First-principles data

Calculations on Al on Ge's site next to Ga on Ge's site in rutile GeO2 (P42/mnm) (in its lowest form at each charge) with r2SCAN (remark: the pair may not be bound; not checked against measurements) yield a lowest eigenvalue of the elastic dipole tensor in charge state -2, with the Fermi level at the VBM (positive for lattice expansion) of 4.8 eV, a second-largest principal value of the elastic dipole tensor Pij at q = -2 with the Fermi level at the valence band edge (positive sign for expansion) of 5.7 eV and a P1 in the -2 charge state for EF = Ev (elastic dipole principal values ordered P1 ≥ P2 ≥ P3, positive for dilatation of the crystal) of 6.2 eV. With DD-r2SCAN, we obtain for Pd on Sn's site in rutile SnO2 (P42/mnm) (in its lowest form at each charge) (remark: the supercell may bias an open shell's anisotropy; not checked against measurements) a lowest eigenvalue of the elastic dipole tensor in charge state -1, with the Fermi level at the VBM (positive for lattice expansion) of -2.1 eV, a second-largest principal value of the elastic dipole tensor Pij at q = -1 with the Fermi level at the valence band edge (positive sign for expansion) of -1.2 eV and a P1 in the -1 charge state for EF = Ev (elastic dipole principal values ordered P1 ≥ P2 ≥ P3, positive for dilatation of the crystal) of 5.2 eV. Calculations on a carbon–carbon defect pair (C_{i}–C_{i}) in 4H-silicon carbide (No. 186) (lowest formation energy configuration for each q) with r2SCAN (remark: not checked against measurements) yield a lowest eigenvalue of the elastic dipole tensor in charge state +1, with the Fermi level at the VBM (positive for lattice expansion) of 8.5 eV, a second-largest principal value of the elastic dipole tensor Pij at q = +1 with the Fermi level at the valence band edge (positive sign for expansion) of 19.0 eV and a P1 in the +1 charge state for EF = Ev (elastic dipole principal values ordered P1 ≥ P2 ≥ P3, positive for dilatation of the crystal) of 60.4 eV. Calculations on a fluorine–tantalum defect pair (F_{O}–Ta_{Hf}) in HfZrO4 (HZO) (No. 7) (atomically ordered alloy, global-minimum geometry for each charge state q) with HSE06 (remark: the pair may not be bound; not checked against measurements) yield a lowest eigenvalue of the elastic dipole tensor in charge state +2, with the Fermi level at the VBM (positive for lattice expansion) of -7.3 eV, a second-largest principal value of the elastic dipole tensor Pij at q = +2 with the Fermi level at the valence band edge (positive sign for expansion) of -2.5 eV and a P1 in the +2 charge state for EF = Ev (elastic dipole principal values ordered P1 ≥ P2 ≥ P3, positive for dilatation of the crystal) of 4.0 eV. Calculations on a carbon–magnesium defect pair (C_{N}–Mg_{Si}) in β-silicon nitride (lowest formation energy configuration for each q) with r2SCAN (remark: not checked against measurements) yield a lowest eigenvalue of the elastic dipole tensor in charge state -1, with the Fermi level at the VBM (positive for lattice expansion) of 4.4 eV, a second-largest principal value of the elastic dipole tensor Pij at q = -1 with the Fermi level at the valence band edge (positive sign for expansion) of 17.7 eV and a P1 in the -1 charge state for EF = Ev (elastic dipole principal values ordered P1 ≥ P2 ≥ P3, positive for dilatation of the crystal) of 24.0 eV. With DD-r2SCAN, we obtain for a gallium–zinc defect pair (Ga_{As}–Zn_{Ga}) in cubic gallium arsenide (lowest formation energy configuration for each q) a P_min (q = 0), lowest principal value of the elastic dipole tensor Pij (P > 0 for expansion) of -1.7 eV, an intermediate principal elastic dipole component, charge 0 (sign convention: positive = expansive) of 3.0 eV and a largest eigenvalue of the defect force-dipole tensor at charge 0 (positive when the defect expands the lattice) of 8.2 eV. Calculations on a carbon–sulfur defect pair (C_{O}–S_{O}) in α-quartz silica (lowest formation energy configuration for each q) with r2SCAN (remark: not checked against measurements) yield a P_min (q = 0), lowest principal value of the elastic dipole tensor Pij (P > 0 for expansion) of -2.6 eV, an intermediate principal elastic dipole component, charge 0 (sign convention: positive = expansive) of 6.1 eV and a largest eigenvalue of the defect force-dipole tensor at charge 0 (positive when the defect expands the lattice) of 7.7 eV. Calculations on an indium–iron defect pair (In_{Si}–Fe_{i}) in diamond cubic silicon (lowest formation energy configuration for each q) with HSE06 yield a lowest eigenvalue of the elastic dipole tensor in charge state +1, with the Fermi level at the VBM (positive for lattice expansion) of 8.1 eV, a second-largest principal value of the elastic dipole tensor Pij at q = +1 with the Fermi level at the valence band edge (positive sign for expansion) of 12.7 eV and a P1 in the +1 charge state for EF = Ev (elastic dipole principal values ordered P1 ≥ P2 ≥ P3, positive for dilatation of the crystal) of 12.9 eV. With PBEsol, we obtain for zirconium-site nickel (Ni_{Zr}) in B1 zirconium nitride (remark: not checked against measurements) an algebraically smallest eigenvalue of Pij, the elastic dipole tensor (positive if the crystal expands) of -2.9 eV, a second-largest principal component of the elastic dipole tensor (positive if the defect expands the lattice) of -2.9 eV and a largest principal value of the elastic dipole tensor (positive for lattice expansion) of 1.9 eV. With DD-r2SCAN, we obtain for a germanium–zirconium defect pair (Ge_{Y}–Zr_{Y}) in cubic yttria (lowest formation energy configuration for each q) (remark: not checked against measurements) a lowest eigenvalue of the elastic dipole tensor in charge state -2, with the Fermi level at the VBM (positive for lattice expansion) of -2.3 eV, a second-largest principal value of the elastic dipole tensor Pij at q = -2 with the Fermi level at the valence band edge (positive sign for expansion) of 7.6 eV and a P1 in the -2 charge state for EF = Ev (elastic dipole principal values ordered P1 ≥ P2 ≥ P3, positive for dilatation of the crystal) of 9.0 eV. With HSE06, we obtain for a manganese–oxygen defect pair (Mn_{Ga}–O_{N}) in wurtzite gallium nitride (lowest formation energy configuration for each q) (remark: not checked against measurements) a P_min (q = 0), lowest principal value of the elastic dipole tensor Pij (P > 0 for expansion) of 4.3 eV, an intermediate principal elastic dipole component, charge 0 (sign convention: positive = expansive) of 4.9 eV and a largest eigenvalue of the defect force-dipole tensor at charge 0 (positive when the defect expands the lattice) of 5.6 eV. Calculations on a nitrogen–silicon defect pair (N_{O}–Si_{Hf}) in zircon-type hafnium silicate (lowest formation energy configuration for each q) with DD-r2SCAN (remark: the supercell may bias an open shell's anisotropy; not checked against measurements) yield a P_min (q = 0), lowest principal value of the elastic dipole tensor Pij (P > 0 for expansion) of -24.1 eV, an intermediate principal elastic dipole component, charge 0 (sign convention: positive = expansive) of -18.7 eV and a largest eigenvalue of the defect force-dipole tensor at charge 0 (positive when the defect expands the lattice) of 2.2 eV. With HSE06, we obtain for a lanthanum interstitial defect (La_{i}) in fluorite calcium fluoride (in the most stable geometry along its diffusion pathway) (remark: not checked against measurements) a lowest eigenvalue of the elastic dipole tensor in charge state +3, with the Fermi level at the VBM (positive for lattice expansion) of 21.2 eV, a second-largest principal value of the elastic dipole tensor Pij at q = +3 with the Fermi level at the valence band edge (positive sign for expansion) of 21.2 eV and a P1 in the +3 charge state for EF = Ev (elastic dipole principal values ordered P1 ≥ P2 ≥ P3, positive for dilatation of the crystal) of 23.0 eV. Calculations on a fluorine–phosphorus defect pair (F_{O}–P_{Si}) in zircon-type ZrSiO4 (lowest formation energy configuration for each q) with r2SCAN (remark: not checked against measurements) yield a P_min (q = 0), lowest principal value of the elastic dipole tensor Pij (P > 0 for expansion) of 0.6 eV, an intermediate principal elastic dipole component, charge 0 (sign convention: positive = expansive) of 2.6 eV and a largest eigenvalue of the defect force-dipole tensor at charge 0 (positive when the defect expands the lattice) of 8.3 eV. Calculations on a gallium–sulfur defect pair (Ga_{Al}–S_{N}) in w-aluminum nitride (lowest formation energy configuration for each q) with HSE06 (remark: not checked against measurements) yield a P_min (q = 0), lowest principal value of the elastic dipole tensor Pij (P > 0 for expansion) of 20.2 eV, an intermediate principal elastic dipole component, charge 0 (sign convention: positive = expansive) of 21.0 eV and a largest eigenvalue of the defect force-dipole tensor at charge 0 (positive when the defect expands the lattice) of 24.0 eV. With HSE06, we obtain for a carbon–tantalum defect pair (C_{O}–Ta_{Hf}) in ferroelectric orthorhombic hafnia (lowest formation energy configuration for each q) (remark: not checked against measurements) a lowest eigenvalue of the elastic dipole tensor in charge state +3, with the Fermi level at the VBM (positive for lattice expansion) of -0.6 eV, a second-largest principal value of the elastic dipole tensor Pij at q = +3 with the Fermi level at the valence band edge (positive sign for expansion) of 7.4 eV and a P1 in the +3 charge state for EF = Ev (elastic dipole principal values ordered P1 ≥ P2 ≥ P3, positive for dilatation of the crystal) of 11.6 eV. With DD-r2SCAN, we obtain for a lanthanum–zirconium defect pair (La_{Al}–Zr_{Al}) in α-aluminum oxide (No. 167) (lowest formation energy configuration for each q) (remark: the supercell may bias an open shell's anisotropy; not checked against measurements) a P_min (q = 0), lowest principal value of the elastic dipole tensor Pij (P > 0 for expansion) of 35.1 eV, an intermediate principal elastic dipole component, charge 0 (sign convention: positive = expansive) of 63.0 eV and a largest eigenvalue of the defect force-dipole tensor at charge 0 (positive when the defect expands the lattice) of 63.0 eV. Calculations on a magnesium–vacancy defect pair (Mg_{Al}–V_{O}) in rhombohedral LAO (No. 167) (lowest formation energy configuration for each q) with DD-r2SCAN (remark: rough, as the host's stress is far from linear; not checked against measurements) yield a lowest eigenvalue of the elastic dipole tensor in charge state -1, with the Fermi level at the VBM (positive for lattice expansion) of 2.1 eV, a second-largest principal value of the elastic dipole tensor Pij at q = -1 with the Fermi level at the valence band edge (positive sign for expansion) of 8.3 eV and a P1 in the -1 charge state for EF = Ev (elastic dipole principal values ordered P1 ≥ P2 ≥ P3, positive for dilatation of the crystal) of 8.9 eV. With HSE06, we obtain for a silver–sodium defect pair (Ag_{Zn}–Na_{Zn}) in sphalerite (zinc sulphide) (lowest formation energy configuration for each q) (remark: not checked against measurements) a P_min (q = 0), lowest principal value of the elastic dipole tensor Pij (P > 0 for expansion) of 3.8 eV, an intermediate principal elastic dipole component, charge 0 (sign convention: positive = expansive) of 12.8 eV and a largest eigenvalue of the defect force-dipole tensor at charge 0 (positive when the defect expands the lattice) of 14.6 eV. With DD-r2SCAN, we obtain for Ge on Zr's site next to Sr on Zr's site in monoclinic ZrO2 (P21/c) (in its lowest form at each charge) (remark: not checked against measurements) a lowest eigenvalue of the elastic dipole tensor in charge state -2, with the Fermi level at the VBM (positive for lattice expansion) of 0.5 eV, a second-largest principal value of the elastic dipole tensor Pij at q = -2 with the Fermi level at the valence band edge (positive sign for expansion) of 9.4 eV and a P1 in the -2 charge state for EF = Ev (elastic dipole principal values ordered P1 ≥ P2 ≥ P3, positive for dilatation of the crystal) of 23.7 eV. Calculations on a selenium divacancy (V_{Se}–V_{Se}) in zinc-blende ZnSe (lowest formation energy configuration for each q) with DD-r2SCAN (remark: the pair may not be bound; not checked against measurements) yield a lowest eigenvalue of the elastic dipole tensor in charge state +4, with the Fermi level at the VBM (positive for lattice expansion) of 22.4 eV, a second-largest principal value of the elastic dipole tensor Pij at q = +4 with the Fermi level at the valence band edge (positive sign for expansion) of 23.3 eV and a P1 in the +4 charge state for EF = Ev (elastic dipole principal values ordered P1 ≥ P2 ≥ P3, positive for dilatation of the crystal) of 23.8 eV. Calculations on Na on Zn's site next to Na on Zn's site in wurtzite ZnO (P63mc) (in its lowest form at each charge) with DD-r2SCAN (remark: not checked against measurements) yield a lowest eigenvalue of the elastic dipole tensor in charge state -1, with the Fermi level at the VBM (positive for lattice expansion) of 9.2 eV, a second-largest principal value of the elastic dipole tensor Pij at q = -1 with the Fermi level at the valence band edge (positive sign for expansion) of 12.1 eV and a P1 in the -1 charge state for EF = Ev (elastic dipole principal values ordered P1 ≥ P2 ≥ P3, positive for dilatation of the crystal) of 12.5 eV. With r2SCAN, we obtain for an aluminum–fluorine defect pair (Al_{Sc}–F_{O}) in bixbyite scandia (lowest formation energy configuration for each q) (remark: the supercell may bias an open shell's anisotropy; not checked against measurements) a P_min (q = 0), lowest principal value of the elastic dipole tensor Pij (P > 0 for expansion) of -8.5 eV, an intermediate principal elastic dipole component, charge 0 (sign convention: positive = expansive) of -5.4 eV and a largest eigenvalue of the defect force-dipole tensor at charge 0 (positive when the defect expands the lattice) of -4.9 eV. Calculations on a cadmium–sulfur defect pair (Cd_{Ga}–S_{P}) in zinc-blende gallium phosphide (No. 216) (lowest formation energy configuration for each q) with DD-r2SCAN (remark: not checked against measurements) yield a P_min (q = 0), lowest principal value of the elastic dipole tensor Pij (P > 0 for expansion) of 4.7 eV, an intermediate principal elastic dipole component, charge 0 (sign convention: positive = expansive) of 5.6 eV and a largest eigenvalue of the defect force-dipole tensor at charge 0 (positive when the defect expands the lattice) of 5.6 eV.